1. the reaction WOCl3* → WOCl2* + Cl* on Si-terminated tetragonal WSi2(112): rev-vdW-DF2 breaking W-Cl bond distance at the TS 2.89 angstrom, ν_imag of the transition state (magnitude, slab frozen) 7 cm⁻¹, net atomic Bader charges summed over the adsorbate in the transition state -2.00 e, ΔE_ZPE‡ for the forward reaction -0.02 eV